Simulation summary

r2SCAN meta-GGA run on Pd7Ge2Si2 (space group P3m1) finished: V/N = 16.0 A^3/atom
HSE06 hybrid DFT run on AuCu2Sn4 (space group C2/m) finished: V/N = 21.1 A^3/atom
DFT (PBEsol) run on BAlAs2 (space group P3m1) finished: V/N = 18.0 A^3/atom
DFT (PBEsol) run on MgGa2Se3Te (space group P1), P1 order with 42% unlike pairs finished: V/N = 26.6 A^3/atom